DFT results

| formula | system | functional | remark | result |
|---|---|---|---|---|
| amorphous In-Ga-Zn oxide (In:Ga:Zn = 3:2:1) | O atom (bonded to 3 In and 1 Ga at 1.89 to 2.36 Å), defect-free, quenched sample 5 | LAK on r2SCAN geometries | such values missed their lab check; a learned potential made the glass | quadrupole coupling C_Q of ¹⁷O 2.84 MHz |
| amorphous Ga-Zn oxide (Ga:Zn = 5:1) | O atom (bonded to 2 Ga and 1 Zn; 2.77 Å from the defect) at an O vacancy holding one H (charge +1; as H on metal; the missing O was bonded to 2 Ga and 1 Zn; nearest metals Ga at 1.7 Å, Zn at 2.0 Å, Ga at 2.5 Å, Ga at 2.8 Å and Ga at 3.2 Å) | DFT (r2SCAN) | such values missed their lab check; a learned potential made the glass | quadrupole coupling C_Q of ¹⁷O 5.54 MHz; field-gradient asymmetry η 0.62 |
| amorphous In-Ga mixed oxide with a molar In-to-Ga ratio of 2:1 | O atom (bonded to 4 In at 2.11 to 2.18 Å) (the higher in coupling of 2 such), no defects, quench #5 | LAK on r2SCAN geometries | such values missed their lab check; a learned potential made the glass | quadrupole coupling C_Q of ¹⁷O 2.53 MHz |
| amorphous Ga-Zn oxide (Ga:Zn = 1:1) | O atom (bonded to 1 Ga and 2 Zn; 2.51 Å from the defect) at an O vacancy holding two H (charge 0; as two H on metals; the missing O was bonded to 2 Ga and 1 Zn; nearest metals Ga at 1.7 Å, Ga at 2.0 Å, Zn at 2.4 Å, Zn at 3.0 Å and Zn at 3.3 Å) | HSE06 on r2SCAN geometries | such values missed their lab check; a learned potential made the glass | quadrupole coupling C_Q of ¹⁷O 5.13 MHz |
| amorphous Ga-Zn mixed oxide with a molar Ga-to-Zn ratio of 2:1 | O atom (bonded to 2 Ga and 2 Zn; 3.46 Å from the defect) at interstitial H (charge -1; as H on metal; nearest metals Ga at 1.6 Å, Ga at 2.0 Å, Ga at 2.5 Å, Ga at 3.1 Å and Zn at 3.4 Å) | DFT (r2SCAN) | such values missed their lab check; a learned potential made the glass; usually not the lowest form at this charge | quadrupole coupling C_Q of ¹⁷O -3.81 MHz; field-gradient asymmetry η 0.35 |
| amorphous In-Ga-Zn oxide (In:Ga:Zn = 1:4:1) | O atom (bonded to 1 In and 2 Ga; to 1 In, 2 Ga and 1 Zn without the defect; 3.91 Å from the defect) at an O vacancy (charge 0; the missing O was bonded to 2 Ga and 1 Zn; nearest metals Ga at 1.6 Å, Zn at 1.7 Å, Ga at 2.2 Å, Ga at 2.6 Å and In at 3.3 Å) | LAK on r2SCAN geometries | such values missed their lab check; a learned potential made the glass | quadrupole coupling C_Q of ¹⁷O 4.59 MHz |
| amorphous In-Ga oxide (In:Ga = 1:2) | O atom (bonded to 3 Ga; 2.92 Å from the defect) at an O vacancy (charge +2; the missing O was bonded to 1 In and 2 Ga; nearest metals Ga at 2.4 Å, In at 2.5 Å, Ga at 2.5 Å, In at 3.1 Å and Ga at 3.6 Å) | HSE06 on r2SCAN geometries | such values missed their lab check; a learned potential made the glass; includes a lasting rearrangement of the glass | quadrupole coupling C_Q of ¹⁷O 4.47 MHz |